[LDA+U] Cs3SbO4 (space group Imm2, no. 44) (remark: doubtful): hole effective mass m_h* harmonically averaged over directions = 3.823 m_0
[PBEsol] 87R-SiC (space group R3m, no. 160), (0001) plane strained biaxially by +2.4% (remark: doubtful: the result may have an error that comes from the set-up or the analysis): hole effective mass m_h* harmonically averaged over directions = 0.594 m_0; vs measured: unstrained SiC (4H, P63mc): hole mass 1 m_e (300 K)
[HSE06+D3] face-centered cubic Ar (remark: doubtful): hole effective mass m_h* harmonically averaged over directions = 3.732 m_0
[r²SCAN] Hg6TeS3Se2, freestanding sheet, +0.8% in-plane biaxial strain: hole effective mass m_h* harmonically averaged over directions = 0.274 m_0, strain energy E_s = 0.429 meV/atom, average in-plane stress (tensile positive) = 0.329 N/m
[r²SCAN] SrTiAs2O8 (space group C2/c) (remark: doubtful): hole effective mass m_h* harmonically averaged over directions = 4.657 m_0
[rev-vdW-DF2] BaAl2Ga2O7 (space group P6_3/m, no. 176), under 4.5 GPa: hole effective mass m_h* harmonically averaged over directions = 2.156 m_0
[rVV10] C6H14P4O4Te2 (space group P-1, no. 2), (001) plane strained biaxially by -1.2%: hole effective mass m_h* harmonically averaged over directions = 1.804 m_0, strain energy E_s = 0.240 meV/atom, average in-plane normal stress (+ tensile, − compressive) = -0.229 GPa
[PBEsol] Ba2UZnO6 (space group Fm-3m, no. 225) (remark: doubtful): hole effective mass m_h* harmonically averaged over directions = 1.310 m_0